Computed values

r²SCAN ΔSCF on r²SCAN+rVV10 geometries run on α-cristobalite SiO2(101) surface with 4.9 single silanol groups per nm², C atom (in C12H33N4Ti; bonded to 3 H and N; one of 4 alike) of reacted Ti(NEtMe)4 (turned into C12H33N4Ti (with H from the slab, on O)), coverage 0.61 per nm² (remark: its lab check passed, but had no case like this; other products may be lower) finished: C 1s core-level binding energy (CLBE, from the surface's pre-adsorption vacuum level, aligned to one measured peak) = 290.74 eV